Simulation summary

Within DFT-PBE, a nanosheet of Ge2AsP (biaxial strain ε_∥ = +1.5%) (remark: doubtful) is found to have an electron affinity (EA) of 3.99 eV.
Within DFT-r2SCAN, a sheet of InGaS2 (remark: doubtful) is found to have an electron affinity (EA) of 4.41 eV.
A nanosheet of InScSe3 was studied in DFT-PBEsol (remark: doubtful), where its electron affinity (EA) equals 4.67 eV.
Within WC, a nanosheet of SnGeS2Se2 is found to have an electron affinity (EA) of 5.58 eV.
Within r2SCAN+D3(BJ), a nanosheet of BN (boron nitride) is found to have an electron affinity (EA) of 0.80 eV.
A nanosheet of CoCl2 (cobalt chloride) was studied in DFT-PBE, where its electron affinity (EA) equals 5.89 eV.
A nanosheet of GaAlTe2 (biaxial strain ε_∥ = -1.6%) was studied in PBEsol+SOC (remark: doubtful), where its electron affinity (EA) equals 3.71 eV.
Within WC, a sheet of As2Se3 (+1.2% uniaxial strain along a shortest lattice vector) is found to have an electron affinity (EA) of 4.55 eV.
Within DFT (LDA), a nanosheet of Hf2SSe3 is found to have an electron affinity (EA) of 5.34 eV.
A sheet of Al2SeS was studied in HSE06@PBE (remark: doubtful), where its electron affinity (EA) equals 3.73 eV.
A nanosheet of ZrSn3S8 was studied in DFT-PBEsol, where its electron affinity (EA) equals 5.96 eV.
A nanosheet of As2S3 (arsenic trisulfide) (uniaxial strain of +2% in the sheet plane, transverse to the shortest primitive vector) was studied in PBEsol+D3, where its electron affinity (EA) equals 3.77 eV.
A sheet of MgHgBr4 was studied in HSE03, where its electron affinity (EA) equals 4.50 eV.
Within DFT-PBE, a sheet of SnBi2Te4 is found to have an electron affinity (EA) of 4.27 eV.
A sheet of PtPdSe2S2 was studied in DFT-HSE06, where its electron affinity (EA) equals 4.11 eV.
Within DFT-HSE06, a nanosheet of W2Se3Te (remark: doubtful) is found to have an electron affinity (EA) of 3.66 eV.